| Crystal | Symmetry | System | Theory | Remark | Result |
|---|---|---|---|---|---|
| In-Ga-Zn oxide (amorphous, 4:2:3 metal atomic ratio) | - | O atom (of a hydroxyl; neighbours Zn at 2.02 Å (which has 5 O), Zn at 2.03 Å (4 O), In at 2.45 Å (6 O); H at 0.973 Å; 0.97 Å from the defect) at interstitial H (charge +1; as a hydroxyl; nearest metals Zn at 2.4 Å, In at 2.5 Å, Zn at 2.5 Å, In at 2.6 Å and In at 2.6 Å), 1 eV broadening, energy scale calibrated to ZnO's measured peak | r2SCAN with a full core hole | not checked against measurements; a learned potential made the glass | O K-edge σ_abs at peak 1 of 2 1.18 Mb; O K-edge XAS peak cross-section (peak 2 of 2) 1.42 Mb |
| (MeCp)Ir(CHD)–purge–NH3–purge sequence for thermal ALD of Ir on Ir(111) | - | doses: 10 Pa for 2 s then 100 Pa for 10 s, with 5 s purges, chd: 1,3-cyclohexadiene | a mean-field microkinetic model on rev-vdW-DF2 (worse than guessing on published processes) | this model missed its lab check; the model has no sink for the precursor's carbon, so any that stays limits growth; self-limited growth | net growth per cycle (GPC) of Ir at 400 °C 1.8 atoms/nm² |
| polar orthorhombic (Pca21) Hf0.5Zr0.5O2 with Sm on 12.5% of the cation sites and compensating vacancies on 3.12% of the O sites | - | stress-free, one quasi-random Hf14Zr14Sm4O62 cell, single domain, axis 1 the long one and 3 along the polarization as counted from fluorite | LDA | not checked against measurements; the polar phase is strongly distorted | stiffness tensor element c44 62 GPa; stiffness tensor element c55 67 GPa; stiffness tensor element c66 84 GPa |
| second intermediate in the aqueous cleavage of the Ga-O bond of Ga(OH)2(H2O)-OGa(OH)2(H2O) (a cluster model of Ga2O3) by HO2⁻ (keeping its O-O bond) | - | 3 further explicit waters, etchant at 1 mol/L, a path on which the metal first binds the new group; at this point: with the bond whole and a new group other than water on the metal | B3LYP-D4/C-PCM | - | Ga-O bond distance (bond to the leaving group) 1.830 Å |
| gaseous AlEt2 | - | name: diethylaluminium | ωB97M-V//ωB97X-D3(BJ) | - | ΔE for cation relaxation from the neutral equilibrium structure -0.85 eV; negative-ion energy change on relaxing from the neutral's geometry -0.24 eV |
| interstitial O near the interface of amorphous HfO2 on amorphous InGaZn4O7 | - | 3.1 Å into the amorphous InGaZn4O7 from interface 1, bonded to 1 Ga + 1 In + 2 Zn at charge 0, bonded to 1 Ga + 1 In + 2 Zn at charge -2 | TASK | one site in one model; the glass itself may hold the carrier; includes a wider rearrangement of the stack; the same calculation in HSE06 missed its lab check | 0/-2 CTL referenced to the VBM of amorphous InGaZn4O7 0.86 eV |
| an antiparallel bilayer of PtSe2 on HfSe2 in AbC AcB stacking | - | sites lettered from the bottom, anions in capitals, strained to a common lattice | rev-vdW-DF2 | not checked against measurements | potential step (top vacuum minus bottom vacuum) -43.6 mV; ω_shear (rigid layers) 14.2 1/cm; rigid-layer breathing mode frequency 27.5 1/cm |
| indium gallium oxide (amorphous, 1 In per 1 Ga) | - | mean spectrum of 32 random O atoms, defect-free, 1 eV broadening, energy scale calibrated to ZnO's measured peak | LAK with a full core hole on r2SCAN geometries | such values missed their lab check; a learned potential made the glass | onset energy of the oxygen K-edge NEXAFS spectrum at the 0.25 Mb level 531.88 eV; center of gravity of the O K-edge absorption from 528 to 548 eV 538.52 eV; X-ray absorption peak energy Ep (O K edge, 1st of 2 peaks) 534.4 eV; O K-edge absorption peak energy (2nd of 2 peaks) 537.7 eV |
| monoclinic hafnium dioxide | P21/c | nearest-neighbor V_{O}–F_{O} pair, charge 0, spin 1/2, on the O site with 4 Hf at a mean 2.20 Å and the O site with 3 Hf at a mean 2.08 Å, about C1 symmetry, nucleus: Hf with 6 O at 2.08 to 2.23 Å, 3.28 Å from the atom with the most spin | HSE06 | - | spin-up minus spin-down electron count in the atom's Voronoi cell 0.143 electrons; l = 1 component of the spin population in the atom's PAW sphere 0.002 electrons; d-projected spin magnetization within the atom's PAW sphere 0.101 electrons |
| hydroxylated α-Al2O3(0001), with 15.3 bridging OH per nm² | - | Cl atom (in Cl2Zr; bonded to Zr; accepting an H bond from O) of the adsorbed product of the step O-H* + O-ZrCl3* → (O)2ZrCl2* + HCl (earlier: ZrCl4 binds at O-H and loses Cl as HCl), coverage 0.73 per nm² | r2SCAN ΔSCF on r2SCAN+rVV10 geometries | not checked against measurements; the product may have lower forms | Cl 2p3/2 BE shift (reference: Cl attached to Zr in ZrCl4 vapor) -3.32 eV; ΔBE_initial(Cl 2p3/2) vs. Cl bonded to Zr in ZrCl4(g) -2.56 eV; final-state relaxation contribution to the Cl 2p3/2 chemical shift from chlorine bonded to zirconium in the free ZrCl4 molecule -0.76 eV |
| methylated amorphous SiO2 (a model of SiOCH), with 2.8 Si-CH3 and 1.4 OH per nm² | - | tris(acetylacetonato)ruthenium adsorbed on a full inhibitor layer of acetic acid (bound by AcOH + OH* → C2H3O2* + H2O; 0.7 per nm²), 1.45 nm² cell | transition-state theory on optB88-vdW//r2SCAN+rVV10 | not checked against measurements; crowded by its periodic images; one patch of a glass that a learned potential made; the slab may have a lower form; with estimated vibrations | activation energy for molecular desorption from the Arrhenius equation at 250 °C 1.32 eV; common logarithm of k_des in s⁻¹ for the molecularly adsorbed species leaving intact at 150 °C 3.6; common logarithm of k_des in s⁻¹ for the molecularly adsorbed species leaving intact at 250 °C 6.6; common logarithm of k_des in s⁻¹ for the molecularly adsorbed species leaving intact at 350 °C 8.6 |
| w-indium mononitride | - | W_{In}, with chemical potentials relative to the elements of -1.09 eV for W and 0 eV for In | r2SCAN with HSE06 band edges + a hydrogenic model with r2SCAN's band mass | an unsure finite-size correction; not checked against measurements | formation energy at the VBM for charge state +2 -2.87 eV; formation energy at the VBM for charge state +1 -2.21 eV; formation energy at the VBM for charge state 0 -1.54 eV |
| O-vacancy defect in amorphous Ga2O3 | - | mean over sites | HSE06 | a learned potential made the glass; not checked against measurements | lowest single-hop vacancy migration barrier, charge +2 0.59 eV |
| adsorbate-free Cu (111) facet | - | surface Cu atom (bonded to H and 9 Cu; level with the adsorbate-free surface's top heavy atom; one of 2 alike) beside reacted H2 (split into 2 × H (on Cu)), coverage 1.14 per nm² | r2SCAN+rVV10 | other products may be lower | r(Cu-H) 1.60 Å; shortest Cu-Cu bond distance 2.46 Å; longest Cu–Cu bond 2.57 Å |
| 4H-carborundum | - | Be_{C}, 4H polytype, quasi-cubic (k) C site, charge -2, no free-carrier scattering, 1e20 defects/cm³, averaged over directions | PBEsol (partly with r2SCAN force constants) + T-matrix and Boltzmann transport | the same calculation in r2SCAN missed its lab check on dopants that give free carriers; the change in the bonds probably reaches beyond the atoms calculated | phonon thermal conductivity at 300 K with the defect's mass mismatch but unchanged force constants 423 W/(m·K) |
| initially unpassivated InP(110) with chlorine adsorbed to an areal density of 4.1 atoms/nm² | - | removal of one surface atom as PCl3(g), 1.47 nm² cell | r2SCAN+rVV10 | not checked against measurements; a rebuilt layer, which a real surface needn't reach; an upper bound | minimum removal energy over the sites sampled, any ligands coming from the surface 5.02 eV |
| InGaZnO4 with an amorphous structure | - | reaction Zn-O + H2O → Zn-OH + H-O of one molecule with one Zn-O bond, at one 1.98 Å bond picked as typical, with the attacked Zn bonded to 4 O, and the leaving O to 3 Zn and 1 In at angles of 86°, 109° and 114° to the bond, in the product | r2SCAN+rVV10 | a learned potential made the glass; other bonds change too; the molecule falls apart with no barrier | net atomic charge on the attacked Zn (Bader) 1.28 e; AIM charge on the departing oxygen atom -1.30 e; q_Bader(O of the molecule) -1.29 e; Bader effective charge of the H atom that undergoes transfer 0.63 e |
| β-Si3N4(0001) (6.0 NH2/nm², 6.0 NH/nm²) after uptake of 4.0 HF/nm² | - | 1.50 nm² cell | r2SCAN+rVV10 | from a provisional projection | mean H-N ICOHP for added hydrogen bonded to 1 N -8.46 eV; ⟨ICOBI⟩(H–N), added H, CN_N = 1 0.78 |
| free pair of neutral krypton and lanthanum atoms | - | lowest electronic state found, classical scattering by the repulsive part of the potential, by centre-of-mass energy | scalar-relativistic r2SCAN | not checked against measurements | σm at 100 eV 5.83 Å²; σm at 300 eV 3.50 Å²; σm at 1000 eV 1.85 Å²; σm at 3000 eV 0.981 Å² |
| AlN(0001) with 75% of the surface Al atoms bearing NH2 and 25% bearing NH3 | - | reaction N-H* + SiMe2(NMe2)2 → N-SiMe2(NMe2)* + HNMe2 (SiMe2(NMe2)2 = bis(dimethylamino)dimethylsilane), 1.00 nm² cell, gas at 10 Pa | transition-state theory on optB88-vdW//r2SCAN+rVV10 | r2SCAN+rVV10 missed its lab check on sticking probabilities; includes a surface proton's move; the polar slab has an unscreened field | log10 of the site-normalised net rate (s⁻¹) at 150 °C, parallel reactions not considered -26.7; log10 of the site-normalised net rate (s⁻¹) at 250 °C, parallel reactions not considered -22.5; log10 of the site-normalised net rate (s⁻¹) at 350 °C, parallel reactions not considered -19.7; log10 of the site-normalised net rate (s⁻¹) at 450 °C, parallel reactions not considered -17.6 |
| Cl-passivated Si(111) | - | reaction GeH4(g) + Cl* → GeH3* + HCl(g) (exchange with a surface group; the two bonds swap partners) at a surface Si atom, 1.15 nm² cell | r2SCAN+rVV10 | - | out-of-plane dipole moment change per cell from the starting surface to the transition state (outward positive) 0.26 e Å; Hirshfeld charge on the reacting Si atom in the transition state 0.07 e; Hirshfeld charge on the reacting Cl atom in the transition state -0.16 e; Hirshfeld charge on the reacting Ge atom in the transition state 0.28 e; Hirshfeld charge on the reacting H atom in the transition state -0.04 e; difference in surface-normal dipole per cell, reacted surface without any gaseous product minus the step's starting surface (positive towards the vacuum) 0.13 e Å |
| zinc-blende Si0.5Ge0.5 | - | nearest-neighbor F_{i}–V_{Ge} pair, an ordered alloy, charge -2, spin 1/2, about Cs symmetry, nucleus: F with 1 Si at 1.62 Å, part of the defect, 2.77 Å from the atom with the most spin | HSE06 | rough, as it's sensitive to the k-mesh; in a test radical the isotropic part was over 25% off the all-electron value | Fermi contact hyperfine constant for ¹⁹F -0.86 MHz; ¹⁹F axial hyperfine parameter (A∥ − a_iso)/2 13.7 MHz |
| clean m-ZrO2(-111) | - | etch step *Zr + *OH + HBr(g) → *Zr-Br + H2O(g) (HBr turning OH into H2O; once the site has reacted with 1 HBr), 1.33 nm² cell | RPBE//r2SCAN+rVV10 | not checked against measurements | E_ads before reaction (negative = bound) 0.04 eV; energy of reaction between the separated reactants and the separated products -0.21 eV; E(adsorbed products) − E(separated reactants) -0.21 eV; desorption energy of the gaseous reaction product 0.00 eV |
| the coincidence interface of Cu(111) with Ru(0001) | - | matched at 13:12 surface cells, rotated by 16.1°, Ru strained by -2.7% and -2.7% | r²SCAN | an idealized interface | nearest-neighbor Cu-Ru distance across the interface 2.47 Å |
| electron-impact ion-pair formation from gas-phase TiOCl giving TiO⁺ and Cl⁻ | - | - | ωB97M-V//ωB97X-D3(BJ) | not checked against measurements | thermodynamic threshold energy at 0 K 7.89 eV |
| free pair of neutral titanium and tantalum atoms | - | lowest electronic state found, head-on collision, by centre-of-mass energy | scalar-relativistic ωB97M-V | not checked against measurements; lacks spin-orbit coupling, which matters here | r_min at 1 eV 1.703 Å; r_min at 3 eV 1.620 Å; r_min at 10 eV 1.472 Å; r_min at 30 eV 1.286 Å; r_min at 100 eV 1.051 Å |
| dissociative ionization of gas-phase GeBr3I by electron impact to give GeBr3⁺ + I + 2e⁻ | - | - | ωB97M-V//ωB97X-D3(BJ) | not checked against measurements | thermodynamic threshold energy at 0 K 10.44 eV |
| the gas-phase ion-pair formation e⁻ + C2F3I → C2F3⁺ + I⁻ + e⁻ | - | parent molecule: trifluoroiodoethylene | B2GP-PLYP-D3(BJ)//ωB97X-D3(BJ) | not checked against measurements; a ground state's spin is unsure | thermodynamic threshold energy at 0 K 9.89 eV |
| bare (110) face of molybdenum | - | reaction Ru(tmm)(CO)3 → Ru(tmm)(CO)2* + CO* (Ru(tmm)(CO)3 = tricarbonyl(trimethylenemethane)ruthenium) at a full inhibitor layer of bis(dimethylamino)dimethylsilane (bound by SiMe2(NMe2)2 → SiC6H17N2* + ½ H2; 2.0 per nm²), less one molecule per cell,, 1.54 nm² cell | rev-vdW-DF2//r2SCAN+rVV10 | not checked against measurements; an unconfirmed saddle; the inhibitors move aside, over an unknown barrier | transition-state energy relative to the separated reactants -4.46 eV; energy barrier with respect to the adsorbed state 0.37 eV; inhibitor-induced shift in transition-state energy (inhibited minus uninhibited surface, each at its best site) 0.29 eV |
| fluorinated anatase TiO2(101) (10.3 F nm⁻²) | - | reaction Ti* + 4 F* + 4 SiCl4(g) → Ti vacancy + TiCl4(g) + 4 SiFCl3(g) at a top Ti atom (originally bonded to 4 O and 2 F), 1.16 nm² cell | r2SCAN+rVV10 | this method missed its lab check on which materials etch | overall reaction energy per atom removed 2.31 eV |
| an intermediate of the gas-phase ligand exchange ScCp3 + Al(CH3)3 → Sc(CH3)Cp2 + Al(CH3)2Cp | - | singlet, with both the old and the new bonds | r2SCAN-D4//ωB97X-D3(BJ) | not checked against measurements | enthalpy relative to the separated reactants at 298 K -45.7 kJ mol⁻¹ |
| reaction Ru(Me-amd)(CO)2* → Ru(Me-amd)(CO)* + CO* on Ru(10-11) | - | Me-amd: N,N'-dimethylacetamidinate | RPBE//rev-vdW-DF2 | this method puts whole depositions too far uphill; close to its periodic image, so may depend on the cell's size | reaction energy with each species adsorbed separately 0.03 eV |